Calculated properties

Calculations on Ta$_2$WCo$_3$Ga$_2$As (301) (space group C222) (spin-paired calculation) with r²SCAN yield a surface energy γ of 2.74 J/m².
With r2SCAN+rVV10, we obtain for the (0001) surface of GeNb4Se8 (space group P63mc) a surface energy γ of 0.18 J/m².
With r²SCAN, we obtain for bcc Ag (100) a surface energy γ of 1.06 J/m². Experimentally, Ag (Fm-3m) has a mean surface energy of 1.14 J/m².
Calculations on ordered Hg$_{0.75}$Cd$_{0.25}$Se (210) (space group Pmn2$_1$) with r2SCAN+rVV10 yield a surface energy γ of 0.30 J/m².
With r²SCAN, we obtain for Co$_5$MnAu$_6$O$_{12}$ (10$\bar{1}$0) (space group C2/m) a surface energy γ of 1.24 J/m².
Calculations on the (100) surface of Ti2Co2AlSi (space group P21/m) with r²SCAN yield a surface energy γ of 1.98 J/m².
Calculations on Cs$_6$Pb$_5$InBr$_{18}$ (01$\bar{2}$) (space group P$\bar{1}$) with r2SCAN+rVV10 (remark: perhaps lowered by a distortion) yield a surface energy γ of 0.23 J/m².
Calculations on the (0001) surface of Zr2Au2C (space group P-3m1) with r²SCAN yield a surface energy γ of 0.80 J/m².
Calculations on ZrAu (102) (space group P4mm) with r²SCAN yield a surface energy γ of 1.65 J/m².
With r2SCAN+rVV10, we obtain for the (10-3) surface of NaLiSn2N2 (space group Cm) (remark: may be polar) a surface energy γ of 0.94 J/m².
With GGA-PBEsol, we obtain for the (01-11) surface of Ni2In2Al (space group P-3m1) (no spin) a surface energy γ of 1.44 J/m².
Calculations on Nb$_2$VAl (210) (space group Fm$\bar{3}$m) with r2SCAN+rVV10 yield a surface energy γ of 2.42 J/m².